We ran DFT-HSE06 on Be4LiP3 (space group R-3m) and found that its volume is 13.2 Å³/atom. We ran DFT-r2SCAN on AlW3 (space group Pm-3n) and found that its volume is 15.3 Å³/atom. We ran DFT-r2SCAN on PtTm3 (space group Pnma) (spin-unpolarized) and found that its volume is 25.9 Å³/atom. We ran r2SCAN+U on W2GdTlO8 (space group C2/c) and found that its volume is 13.6 Å³/atom.